r2SCAN on HSE06 geometries gives interstitial Nb in diamond cubic Si (Fd-3m) (charge 0, spin 1/2, about C3v symmetry, nucleus: Nb with 10 Si at 2.45 to 2.81 Å, part of the defect and with the most spin) (remark: sensitive to the k-mesh) a net spin on the atom (in its Voronoi cell) of 0.368 electrons.

PBEsol on HSE06 geometries gives the As–vacancy complex (As_Si–v_Si) in 4H-silicon carbide (4H polytype, charge -1, spin 1, on the quasi-cubic site of Si and the quasi-cubic site of Si, about C1 symmetry, nucleus: Si with 4 C at 1.84 to 1.90 Å, 1.84 Å from the atom with the most spin) a net spin on the atom (in its Voronoi cell) of 0.020 electrons.